First-principles data

PdPtGeSi (Pm), biaxially strained by +1% in the (010) plane / PBEsol / longest Pd bond length in the first coordination shell 3.071 Å / strain perpendicular to the (010) plane -1.345 %
In₄AuNi₆Pd (Pmm2), biaxially strained by -0.8% in the (001) plane / PBE / longest Pd bond length in the first coordination shell 2.576 Å / strain perpendicular to the (001) plane 0.757 %